Computed values

With r2SCAN on HSE06 geometries, we obtain for interstitial tantalum in α-alumina [R-3c, no. 167] (charge +2, spin 1/2, about Ci symmetry, nucleus: O with 4 Al at 1.88 to 2.20 Å and 1 Ta at 2.11 Å, 2.11 Å from the atom with the most spin, mean of 2 alike) (remark: this charge is never the stable one) an atomic spin population (Voronoi partitioning) of 0.058 electrons.
Calculations on the vacancy–zirconium complex (V_O–Zr_Hf) in hafnium oxide [Pca2_1, no. 29] (charge -1, spin 1/2, on the O site with 4 Hf at a mean 2.18 Å, about C1 symmetry, nucleus: Hf with 7 O at 2.04 to 2.22 Å, 3.93 Å from the atom with the most spin) with PBEsol on HSE06 geometries (remark: the electron may be partly the host's own) yield an atomic spin population (Voronoi partitioning) of 0.005 electrons.
With r2SCAN on HSE06 geometries, we obtain for the chlorine–boron complex (Cl_C–B_C) in 4H-silicon carbide [P6_3mc, no. 186] (4H polytype, charge -1, spin 1/2, on the hexagonal site of C and the quasi-cubic site of C, about C1 symmetry, nucleus: C with 4 Si at 1.83 to 1.90 Å, 1.83 Å from the atom with the most spin) an atomic spin population (Voronoi partitioning) of 0.033 electrons.
Calculations on Ag on Zr's site in monoclinic ZrO2 [P21/c] (charge +2, spin 1/2, about C1 symmetry, nucleus: Ag with 6 O at 1.96 to 2.10 Å, part of the defect, 2.87 Å from the atom with the most spin) with PBEsol on HSE06 geometries (remark: a lower, rearranged state exists) yield an atomic spin population (Voronoi partitioning) of -0.004 electrons.
Calculations on hafnium incorporated on the gallium sublattice in cubic gallium arsenide (charge 0, spin 1/2, about D2 symmetry, nucleus: Ga with 4 As at 2.44 to 2.45 Å, 8.04 Å from the atom with the most spin, mean of 4 alike) with HSE yield an atomic spin population (Voronoi partitioning) of 0.002 electrons.
With HSE, we obtain for Se on Si's site next to Te on Si's site in diamond cubic Si [Fd-3m] (charge +1, spin 1/2, about C3v symmetry, nucleus: Si with 4 Si at 2.35 to 2.36 Å, 3.68 Å from the atom with the most spin, mean of 6 alike) (remark: probably depends on the cell's size; sensitive to the k-mesh) an atomic spin population (Voronoi partitioning) of 0.012 electrons, a s contribution to the site's PAW-sphere spin magnetisation of 0.002 electrons, a net p-electron spin within the atom's projector augmented-wave sphere of 0.001 electrons and a d contribution to the site's PAW-sphere spin magnetisation of 0.001 electrons.
With HSE, we obtain for the yttrium–lanthanum complex (Y_Hf–La_Hf) in ordered Hf0.5Zr0.5O2 [Pc, no. 7] (polar orthorhombic phase, Hf and Zr in alternate (001) planes, charge -1, spin 1/2, about C1 symmetry, nucleus: Y with 8 O at 2.15 to 2.94 Å, part of the defect, 2.22 Å from the atom with the most spin) (remark: this charge is never the stable one) an atomic spin population (Voronoi partitioning) of -0.007 electrons, a s contribution to the site's PAW-sphere spin magnetisation of -0.002 electrons, a net p-electron spin within the atom's projector augmented-wave sphere of -0.003 electrons, a d contribution to the site's PAW-sphere spin magnetisation of -0.008 electrons and an atomic f spin population ρf (PAW sphere) of 0.001 electrons.
Calculations on the zinc–oxygen complex (Zn_Ga–O_P) in cubic gallium phosphide (charge -1, spin 1/2, about Cs symmetry, nucleus: P with 4 Ga at 2.35 to 2.38 Å, 2.38 Å from the atom with the most spin, mean of 2 alike) with DD-PBE0 on HSE06 geometries (remark: this charge is never the stable one) yield an atomic spin population (Voronoi partitioning) of 0.059 electrons.